Simulation summary

α-germanium, point defect V_Ge, at the measured lattice, charge -2, spin 1, about C3v symmetry, nucleus: Ge with 3 Ge at 2.49 to 2.51 Å, with the most spin, mean of 3 alike by HSE06 (remark: the ground state is unsure; probably depends on the cell's size; sensitive to the k-mesh; the isotropic part lacks core polarization) → ⁷³Ge isotropic HF parameter a -96.3 MHz, anisotropic ⁷³Ge hyperfine coupling constant b (A∥ = a + 2b) -4.90 MHz